* Sr₂InPbP in P2₁/m, No. 11: r2SCAN+rVV10 absorption of a small sphere in water (400 to 700 nm) 17 μm²/μm³, absorption of a small sphere in water (700 to 1350 nm) 3.2 μm²/μm³
* FeNi₂Al₄ in R3̄m, No. 166: r2SCAN absorption of a small sphere in water (400 to 700 nm) 19 μm²/μm³, absorption of a small sphere in water (700 to 1350 nm) 5.1 μm²/μm³
* CeFeSi-type TbTiGe: r2SCAN absorption of a small sphere in water (400 to 700 nm) 14 μm²/μm³, absorption of a small sphere in water (700 to 1350 nm) 5.3 μm²/μm³
* BaPd₂GaSb in P4/nmm, No. 129: r2SCAN absorption of a small sphere in water (400 to 700 nm) 32 μm²/μm³, absorption of a small sphere in water (700 to 1350 nm) 6.2 μm²/μm³
* Pd₂Pt₆Zn in P4₂/mnm, No. 136: r2SCAN absorption of a small sphere in water (400 to 700 nm) 14 μm²/μm³, absorption of a small sphere in water (700 to 1350 nm) 2.4 μm²/μm³
* Chevrel-phase DyMo₆Se₈: r2SCAN absorption of a small sphere in water (400 to 700 nm) 6.9 μm²/μm³, absorption of a small sphere in water (700 to 1350 nm) 1.4 μm²/μm³
* ScCrAl₅ in P4/mmm, No. 123: r2SCAN absorption of a small sphere in water (400 to 700 nm) 14 μm²/μm³, absorption of a small sphere in water (700 to 1350 nm) 3.2 μm²/μm³
* YTh2P3 in Immm: r2SCAN absorption of a small sphere in water (400 to 700 nm) 8.2 μm²/μm³, absorption of a small sphere in water (700 to 1350 nm) 21 μm²/μm³